Simulation summary

A (110)-oriented surface of AlCu$_{2}$Mo (space group P4/mmm, tetragonal) (3.9 Å film) was studied in LDA (remark: doubtful: it includes the strain energy of another functional's geometry), where its surface energy per unit area equals 1.92 J/m².